Boltzmann equation in r²SCAN, with Al's mass set to 200 gives Sc3AlO6 in R-3 (temperature: 300, mass of: Al, mass: 200.0) a share of the heat-carrying phonons' scattering that is by four-phonon collisions at 300 K by the Boltzmann equation in r2SCAN, with one element's mass changed of 2.3 %, a free path beyond which half of the heat is carried at 300 K by the Boltzmann equation in r2SCAN, with one element's mass changed of 105.1 nm, a lattice thermal conductivity along a at 300 K by the Boltzmann equation in r2SCAN, with one element's mass changed of 11.26 W/(m K), a lattice thermal conductivity along b at 300 K by the Boltzmann equation in r2SCAN, with one element's mass changed of 11.26 W/(m K) and a lattice thermal conductivity along c at 300 K by the Boltzmann equation in r2SCAN, with one element's mass changed of 10.55 W/(m K). r²SCAN predicts that La₂SiP in Cmcm (remark: without scattering by electrons; metallic, and in good metals electrons carry most of the heat; the lattice part leaves out scattering by electrons, so may be too high) has a lattice thermal conductivity along a at 600 K by the Boltzmann equation in r2SCAN of 5.65 W/(m K), a lattice thermal conductivity along b at 600 K by the Boltzmann equation in r2SCAN of 1.93 W/(m K), a lattice thermal conductivity along c at 600 K by the Boltzmann equation in r2SCAN of 5.19 W/(m K), a mean lattice thermal conductivity with one isotope of each element at 600 K by the Boltzmann equation in r2SCAN of 4.26 W/(m K) and a lattice thermal conductivity in its best direction at 600 K by the Boltzmann equation in r2SCAN of 5.65 W/(m K). r²SCAN gives MgAl₂Ge₂ in P3̄m1 a volume of 19.7 Å³/atom. strained cells' stresses (r²SCAN) gives Zn2OS in I-42d a longitudinal modulus, as AMSET was given it of 160 GPa. r²SCAN gives La₂CdO in Cmcm a bulk modulus of 67 GPa. an independent-particle absorption spectrum (r²SCAN, shifted to HSE06's gap) predicts that InNbO4 in P2/c (gap: HSE06, wavelength: 589, thickness: 500) has a calculated height of the onset of absorption above the band gap of 0.20 eV, a refractive index at 589 nm of 2.18 and a birefringence at 589 nm of 0.092. r²SCAN+rVV10 predicts that Cs₂Mg₃SnP₄ in Cm has an energy of formation of -0.67 eV/atom. r²SCAN+D4 predicts that SiAsS in P1̄ has an energy of formation of -0.37 eV/atom. r²SCAN+rVV10 predicts that FeTa4S8 in P63/mmc has an energy of formation of -1.20 eV/atom. r²SCAN+rVV10 predicts that In₃Te₄ in R3̄m has a plasma frequency along a of 3.76 eV, a plasma frequency along b of 3.76 eV, a plasma frequency along c of 1.62 eV and a highest plasma frequency of any direction of 3.76 eV. Meep, on r²SCAN with the gap of HSE06 predicts that Hg₃(AsO₄)₂ in R3̄m has a wire-grid extinction ratio at 193 nm of 15.5 dB and a wire-grid transmittance at 193 nm of 43 %. r²SCAN, for the best-conducting or the mean polarisation gives cubic perovskite SrCrO₃ an energy of the lowest plasmon for the best-conducting or the mean polarisation of 1.21 eV. r²SCAN+U, from the elastic constants predicts that Ba2VO4 in P21/c has a longitudinal sound speed of a polycrystal of 4.60 km/s, a shear sound speed of a polycrystal of 2.48 km/s and a Debye temperature from the elastic constants of 316 K. r²SCAN gives Ca₄SbAsO in I4mm a calculated band gap of 1.51 eV. r²SCAN+rVV10 predicts that Sn₅SbTe₄ in R3̄m has an energy of formation of -0.21 eV/atom. r²SCAN gives Lu2GeO5 in C2/c a shear modulus of 55 GPa and a Young's modulus of 136 GPa. strained cells' stresses (r²SCAN) gives LaInO₃ in P6₃cm a longitudinal modulus, as AMSET was given it of 211 GPa. r²SCAN predicts that Er5Rh2O12 in C2/m (remark: 4f moments left out; the magnetic order is undecided) has a net moment of 0.16 μB/atom. PBEsol gives ZnIn₅S₈ in F4̄3m a net moment of 0.00 μB/atom. r²SCAN+rVV10 predicts that an Ag₃Te₂S(1 3 0) slab in Cmcm has a surface energy of 0.35 J/m2. r²SCAN gives Ba₂Zn in I4/mmm a phonon-limited resistivity at 300 K along the best direction of 41.61 μΩ cm. r²SCAN gives KCu₂Se₂ in I4/mmm an energy of formation of -0.65 eV/atom. r²SCAN+rVV10 predicts that Ba₂ThS₆ in P4₂/nmc has a density of 4.80 g/cm³, an energy above competing phases of -3 meV/atom and a cohesive energy of 5.20 eV/atom. r²SCAN gives a CaY₂Te₄(1 1 0) slab in P2/m a surface energy of 0.47 J/m2.